DFT results

1. L12 TaIr₃, (110) slab, top layer a half layer of Ir, then TaIr: r2SCAN meta-GGA scalar surface stress ½ Tr f (positive if tensile) 1.7 N/m
2. MgZn2-type SmRu₂, (0001) slab, top layer a half layer of Ru, then Sm: r2SCAN meta-GGA scalar surface stress ½ Tr f (positive if tensile) 1.2 N/m
3. HfAl2Ge in I4/mmm, (112) surface, ending in HfAl2Ge over HfAl2Ge: r2SCAN meta-GGA scalar surface stress ½ Tr f (positive if tensile) 2.7 N/m
4. BaMn4O8 in I4/m, (110) surface, ending in half a plane of O over half a plane of Ba, half a plane of O and Mn: r2SCAN meta-GGA scalar surface stress ½ Tr f (positive if tensile) 1.0 N/m